We ran MACE-MPA-0 (machine-learned potential) on the Sr2La4Sn3O2(101) surface (I4/mmm) (9.7 Å film) and found that its surface energy is 0.7 J/m2. When the point defect Pt_Co in full-Heusler Co2MnGa (1 in 16) is calculated with TM, the density of states within about 0.4 eV of the Fermi level is 0.580 states/eV per atom, the spin polarisation near the Fermi level is 57.42 %, the net spin moment of the cell is 33.53 μB and the largest spin moment on one atom is 2.748 μB. When D03 Cu3Al is calculated with vdW-DF2, the density of states within about 0.4 eV of the Fermi level is 0.267 states/eV per atom. We ran DFT-r2SCAN on Ta16AgAu (C2/m) and found that its mean distance from Au to its 14 nearest neighbours is 3.058 Å and its mean distance from Ag to its 14 nearest neighbours is 3.057 Å. When the point defect Sc_Hf (8-fold site) in Hf5Ge3 (P63/mcm) (1 in 20) is calculated with DFT-HSE06, the substitution energy is -0.2 eV. We ran optB88-vdW on the Ti2PdSi2(100) surface (P4/mbm) (12.4 Å film) (remark: doubtful: it includes the strain energy of another functional's geometry) and found that its surface energy is 2.1 J/m2. We ran DFT-PBEsol on the point defect Sb_Se (next to 3 Mg and 1 Zn) in MgZn5S4Se2 (P3m1) (1 in 6) and found that its substitution energy is 3.3 eV. When the neutral point defect Cd_Hg (site 1 of 3) in Cd3Hg3S5Te (P3m1) (36-atom cell, from the pure elements) is calculated with r2SCAN+D3(BJ)-ATM+SOC (remark: doubtful: it includes the strain energy of another functional's geometry), the formation energy is -1.1 eV. We ran DFT-PBEsol on a neutral Ti vacancy (site 6 of 7) in WTi7Si5Ge3 (Pm) (32-atom cell) and found that its mean outward shift of the defect site's first shell of neighbours is -0.049 Å and its largest shift of a host atom is 0.203 Å. We ran DFT-HSE06 on a (100) thin film of HgZnS2 (about 10 Å thick (on the ordered crystal's own axes)) and found that its ionization energy is 6.4 eV. When the neutral point defect V_Ti (site 2 of 2) in ZrTi3O8 (P-4m2) (48-atom cell) is calculated with DFT-HSE06 (remark: doubtful: the run may have ended in a false, metastable or unconverged electronic or spin state), the theoretical widest gap near the Fermi level is 1.738 eV, the theoretical gap between filled and empty levels is 0.000 eV, the net spin moment of the cell is 4 μB and the largest spin moment on one atom is 0.822 μB. When wurtzite magnesium selenide is calculated with DSH, the theoretical widest gap near the Fermi level is 4.590 eV and the theoretical gap between filled and empty levels is 4.590 eV. Measurements on MgSe (zinc blende, F-43m) find a band gap of 4.05 eV (300 K). When the wurtzite-derived Mg2SbN3(100) surface (Cmc21) (5.1 Å film) is calculated with r2SCAN+SOC (remark: doubtful: it includes the strain energy of another functional's geometry), the surface energy is 1.4 J/m2. When FeCoSi (P-62m) is calculated with DFT-PBEsol, the volume is 11 Å³/atom. We ran MACE-MPA-0 (machine-learned potential) on the fcc nickel(110) surface (3.7 Å film) and found that its surface energy is 2.4 J/m2. Experiment gives Ni (Fm-3m) a mean surface energy of 1.94 J/m² (at melting point, in vacuum, zero creep). When InAl4GaTe3Se3 (Cm) is calculated with optB88-vdW (remark: doubtful: it includes the strain energy of another functional's geometry), the formation energy is -0.6 eV/atom. We ran DFT-r2SCAN on the (100) surface of CaFeO3 (Pnma) (7.9 Å film) and found that its mean distance to the nearest neighbour is 1.927 Å, its distance between the film's outermost nuclei is 7.246 Å and its shortest distance between two atoms is 1.709 Å. We ran DFT-r2SCAN on Sc8SiAs3Te4 (R-3m) and found that its lattice constant a is 7.972 Å and its lattice constant c is 20.03 Å. We ran DFT-r2SCAN on the neutral point defect V_Se in Sn4S3SeTe4 (Cm) (48-atom cell) and found that its density of states within about 0.4 eV of the Fermi level is 0.238 states/eV per atom. When the neutral point defect Ga_Sb (site 4 of 4) in In5GaAs2Sb4 (P1) (36-atom cell, from the pure elements) is calculated with r2SCAN+SOC (remark: doubtful: it includes the strain energy of another functional's geometry), the formation energy is 1.4 eV. We ran TPSS on a two-dimensional crystal of PoSbBr (P3m1) (2 layers) (remark: doubtful) and found that its electron affinity is 6.1 eV. When the point defect Hg_Al in SrRhAl4Si2 (P4/mmm) (1 in 16) is calculated with PBEsol+DMFT, the largest lasting moment of a d shell in the paramagnet is 0.040 μB and the largest instantaneous moment of a d shell is 1.074 μB. When the Sc2HfPd3Ge3(010) surface (Amm2) (17.4 Å film) is calculated with DFT-HSE06, the theoretical band gap is 0.0 eV. We ran DFT-HSE06 on KAgZrF6 (P312) and found that its theoretical widest gap near the Fermi level is 5.391 eV and its theoretical gap between filled and empty levels is 5.391 eV.